Calculated properties

According to r²SCAN, Ag2PdLa (space group Cmcm) has an electrons per atom (filled shells, La 5d) of 2.2, a band centre from the Fermi level (filled shells, La 5d) of -2.43 eV, an electrons per atom (filled shells, La 4f) of 0.2, a band centre from the Fermi level (filled shells, La 4f) of -2.42 eV, an electrons per atom (filled shells, Pd 4d) of 9.4 and a band centre from the Fermi level (filled shells, Pd 4d) of -2.90 eV.
At the r²SCAN level, Cu4Nb4TaSi4 (space group I4/m) (remark: metallic, and in good metals electrons carry most of the heat) shows a bulk over shear modulus of 1.77, a longitudinal sound speed of 6.48 km/s, a transverse sound speed of 3.68 km/s, a mean sound speed of 4.09 km/s, a Debye temperature of 502 K and a minimum lattice thermal conductivity of 1.3 W/(m K).